Simulation summary

| compound | symmetry | functional | incompressibility [GPa] |
|---|---|---|---|
| Ni4CeGe | Cmmm | MACE-MPA-0 (machine-learned potential) | 151 |
| ordered Hf0.5Zr0.5S2 | P3m1 | rev-vdW-DF2 | 37 |
| V2TiN3 | I4/mmm | PBEsol | 318 |
| Sc2YN3 | P21/m | PBEsol | 193 |
| HfZr2SiO8 | C222 | SevenNet-0 (machine-learned potential) | 185 |
| InGaSe2 | R3m | PET-OMat-S+D3(BJ) (machine-learned potential) | 30 |
| N-melilite La2Si3N4O3 | - | r2SCAN | 163 |
| VCo2 | P-3m1 | PET-OMat-S (machine-learned potential) | 178 |
| TaRuBa2O6 | P4/mmm | MACE-MPA-0 (machine-learned potential) | 156 |
| BiSnCa6N2 | Fm-3m | LDA | 61 |
| Al3Co3NbTi | P-4m2 | PET-OMat-S (machine-learned potential) | 147 |
| AsSbSe3 | R3m | LDA | 50 |
| InGaAl2Sb4 | P-4m2 | LDA | 54 |
| Zr2HfBa3O9 | P4/mmm | SevenNet-l3i5 (machine-learned potential) | 152 |
| MgHgS2 | R3m | PBE | 53 |
| ordered Hg0.2Cd0.8Te | I-4 | PET-OMat-S (machine-learned potential) | 34 |